Computed values

| compound | case | theory | remark | average length of the bonds undergoing the stretching vibration [Å] |
|---|---|---|---|---|
| α-cristobalite SiO2(101) with 4.9 single silanols per nm² | band of the Si-O stretch of OH bonded to Si (mixed with the motion of the slab's own bonds; bend of OH bonded to Si; the higher in wavenumber of 2 such; 4 modes per cell) at the reacting site before the step Ga-O-H* + HfCl4 → Ga-O-HfCl3* + HCl (earlier: GaMe3 binds at O-H and loses Me as CH4, then H2O replaces the grafted group's Me with OH, releasing CH4 (twice)), 1.6 nm² cell | PBEsol | another conformer than in r2SCAN+rVV10 | 1.635 |